{"compound": "the reaction Si3H8* → SiH3SiH2SiH2* + H* on Si-terminated TaSi2(10-12) precovered with 6.5 I per nm²", "system": "1.53 nm² cell", "method": "r2SCAN+rVV10//rev-vdW-DF2", "remark": "the same calculation in rev-vdW-DF2 missed its lab check on clean surfaces' barriers; the surface itself rearranges; an adsorbed state may be short-lived; the search may have missed a lower arrangement of the layer; the barrier may be far too high, as the top wasn't joined to the reactant; no saddle, as the path falls straight to the products; further bonds break past the saddle", "E_max(proposed path) − E(separately adsorbed products) [eV]": 0.87}
{"compound": "BH3* → BH2* + H* on acac-precovered Ir(111) (3.1 acac/nm²)", "system": "1.61 nm² cell, acac: acetylacetonate", "method": "optB88-vdW//rev-vdW-DF2", "remark": "the same calculation in rev-vdW-DF2 missed its lab check on clean surfaces' barriers; the layer rearranges into a lower form than its reference; an adsorbed state may be short-lived; the layer has a lower arrangement that the search missed; the search may have missed a lower arrangement of the layer; no saddle was found on the path; further bonds break past the saddle; the top lies below the separated reactants or products", "E_max(proposed path) − E(separately adsorbed products) [eV]": -0.08}
{"compound": "SiH2Cl2* dissociation to SiHCl2* + H* on the (10-12) face of Si-terminated NbSi2 carrying 7.8 CH3 per nm²", "system": "surface cell area 1.53 nm²", "method": "r2SCAN+rVV10//rev-vdW-DF2", "remark": "the same calculation in rev-vdW-DF2 missed its lab check on clean surfaces' barriers; the surface itself rearranges; the layer rearranges into a higher form than its reference, and a lower one may exist; may include a further rebuilding of the surface; the barrier may be far too high, as the top wasn't joined to the reactant; no saddle, as the path falls straight to the products", "E_max(proposed path) − E(separately adsorbed products) [eV]": 1.09}
{"compound": "the reaction N2O* → N2* + O* on Mo(110) precovered with 4.5 N(CH3)2 per nm²", "system": "1.12 nm² cell", "method": "optB88-vdW//rev-vdW-DF2", "remark": "the same calculation in rev-vdW-DF2 missed its lab check on clean surfaces' barriers; the barrier may be far too high, as the path may not begin at the reactant's lowest pose; the barrier may be far too high, as the top wasn't joined to the reactant; no saddle, as the path falls straight to the products", "E_max(proposed path) − E(separately adsorbed products) [eV]": 3.70}
{"compound": "Si3H8* → SiH3SiHSiH3* + H* step on Ni/Si-terminated NiSi(111) carrying 0.6 preadsorbed 1,4-diisopropyl-1,4-diazabutadiene (iPr-dad) ligands per nm²", "system": "1.54 nm² cell, iPr-dad: 1,4-diisopropyl-1,4-diazabutadiene", "method": "RPBE//rev-vdW-DF2", "remark": "getting through the layer probably has a higher barrier; no saddle, as the path falls straight to the products", "E_max(proposed path) − E(separately adsorbed products) [eV]": 1.47, "E_max(proposed path) − E(gas-phase reactant) [eV]": 0.51}
{"compound": "*O3 → *O2 + *O on CH2CHCHCH2*-precovered Ru(0001), 2.0 CH2CHCHCH2* nm⁻²", "system": "surface cell area 1.02 nm²", "method": "rev-vdW-DF2", "remark": "this method missed its lab check on clean surfaces' barriers; an adsorbed state may be short-lived; no saddle, as the path falls straight to the products; a reactant or product has no intact minimum; further bonds break past the saddle", "E_max(proposed path) − E(separately adsorbed products) [eV]": 2.91}
{"compound": "the reaction SiH3CH3* → SiH2CH3* + H* on Si-terminated CoSi2(111) precovered with 6.3 CH2CHCH2 per nm²", "system": "1.12 nm² cell", "method": "RPBE//rev-vdW-DF2", "remark": "the surface itself rearranges; the layer rearranges into a higher form than its reference, and a lower one may exist; the search may have missed a lower arrangement of the layer; no saddle was found on the path", "E_max(proposed path) − E(separately adsorbed products) [eV]": 1.58}